Relaxed structures from a DFT study of the gas-phase ligand exchange Hf(CH3)3I + Al(CH3)3 → Hf(CH3)4 + Al(CH3)2I

They can include metastable forms and fragments. Learned potentials proposed many of the starting structures.

The reactants' complex (1 Al, 6 C, 18 H, 1 Hf and 1 I atoms, singlet), relaxed in ωB97X-D3(BJ):
27
pbc="F F F"
Hf -1.202 -0.56 -0.074
C 1.081 -0.556 1.098
H 1.949 -1.157 0.776
H 1.408 0.09 1.933
H 0.407 -1.285 1.577
C -2.024 -0.253 1.964
H -2.205 -1.231 2.451
H -1.382 0.338 2.639
H -3.002 0.258 1.901
C -0.836 -2.744 -0.24
H -1.445 -3.175 -1.055
H -1.142 -3.253 0.693
H 0.217 -3.016 -0.431
I -3.361 -0.188 -1.676
Al 1.029 0.864 -0.364
C 2.677 1.869 -0.572
H 2.894 2.481 0.319
H 3.543 1.204 -0.731
H 2.628 2.554 -1.435
C -0.615 1.975 0.078
H -1.71 1.841 0.065
H -0.449 2.755 -0.689
H -0.39 2.423 1.061
C 0.452 -0.19 -2.015
H 0.29 0.596 -2.772
H 1.441 -0.644 -2.214
H -0.253 -0.995 -2.287
